At the GW (G0W0 from PBE) level, zinc-blende ZnS [F4̄3m] (-0.5% strain applied along the [110] axis) shows a theoretical E_gap of 3.12 eV. Experimentally, unstrained ZnS (sphalerite, F-43m) has a band gap of 3.6 eV.
At the DFT-PBE level, SnWO₅ [Pmn2₁] (under biaxial strain of -3% in the (001) plane, other dimensions fixed) shows a theoretical E_gap of 0.59 eV.
At the revPBE level, Ge₂SbGaTe₅ [P3m1] (+1.5% isotropic strain within the (0001) plane) shows a theoretical E_gap of 0.00 eV.
According to hybrid DFT (HSE06), MoSTe [P3̄m1] has a theoretical E_gap of 0.35 eV.